Computed values

crystal & symmetry & system & theory & remark & result & experimental value \\
\hline
Bi2Si2O7 & C2/m & +0.5% biaxial strain in the (001) plane & evGW0@r²SCAN & - & computed smallest direct gap 4.013 eV & - \\
CuSe & No. 12 & - & DFT-LDA & doubtful: it relaxed to a cell whose proportions differ from the given one's by over 8% & density of states within about 0.2 eV of the Fermi level 0.460 states/eV per atom; mean Fermi velocity 7.749 10⁵ m/s & - \\
ordered AlP$_{0.25}$As$_{0.25}$Sb$_{0.5}$ & No. 8 & under uniaxial strain of -1.5% in the [001] direction & HSE & - & computed smallest direct gap 1.690 eV; hole mass (harmonic mean over directions) 0.255 m_e; energy relative to the unstrained cell 1.862 meV/atom; uniaxial stress, positive in tension -1.543 GPa & - \\
BNH2 & P43212 & at 1.5 GPa & HSE06+D3(BJ) & - & lowest optical phonon at the zone centre (negative if imaginary) 59.50 cm⁻¹ & - \\
ordered InAs$_{0.2}$Sb$_{0.8}$ & No. 82 & - & SevenNet-0+D3(BJ) (machine-learned potential) & - & lowest optical phonon at the zone centre (negative if imaginary) 44.47 cm⁻¹ & - \\
Co2B & I4/mcm & spins alternating (001) planes & AM05 & - & computed band gap 0.0 eV & Co2B (I4/mcm): band gap = 0 eV (a metal, no gap) \\
Nb2C & P-3m1 & +0.75% biaxial strain in the (10-10) plane & HSE & - & density of states within about 0.2 eV of the Fermi level 0.222 states/eV per atom; mean Fermi velocity 3.710 10⁵ m/s; energy relative to the unstrained cell 1.674 meV/atom; mean in-plane stress, positive in tension 2.985 GPa & - \\
PbSn$_{4}$Te$_{5}$ & No. 87 & - & WC & doubtful: it includes the strain energy of another functional's geometry & formation energy -0.3 eV per atom & - \\
MgVN2 & P63/mmc & - & r²SCAN+SOC & - & computed band gap 0.0 eV & - \\
Nb$_{2}$GeSe$_{2}$ & No. 166 & - & r²SCAN+D3(BJ) & - & volume 21 Å³ per atom & - \\
SeO3 & P-421c & at 4 GPa & HSE06+D3(BJ) & - & computed smallest direct gap 4.286 eV & - \\
La$_{2}$Y$_{3}$LuO$_{9}$ & No. 156 & (10-10) biaxial strain, ε = +0.8% & SevenNet-l3i5 (machine-learned potential) & - & volume 15 Å³ per atom & - \\
MgNi$_{2}$Al & No. 194 & - & MACE-MPA-0 (machine-learned potential) & - & shear modulus (Hill average) 52.68 GPa; Young's modulus (Hill average) 135.1 GPa; energy relative to the P4/mmm structure 75.32 meV/atom; Poisson's ratio (Hill average) 0.282; longitudinal speed of sound in a polycrystal 5.918 km/s; transverse speed of sound in a polycrystal 3.259 km/s & - \\
ordered Cd$_{0.25}$Zn$_{0.75}$O & No. 166 & (0001) biaxial strain, ε = +1% & GGA-PBEsol & - & median energy of the optical transitions 6.280 eV; energy relative to the unstrained cell 1.660 meV/atom; mean in-plane stress, positive in tension 2.684 GPa & - \\
Li$_{5}$CuO$_{2}$Te & No. 123 & - & GGA-PBEsol & - & volume 14 Å³ per atom & - \\
CaSe & No. 194 & - & G0W0+BSE & - & refractive index at 589 nm with excitons 2.399 & CaSe (B1, Fm-3m): refractive index = 2.274 (at 589 nm) \\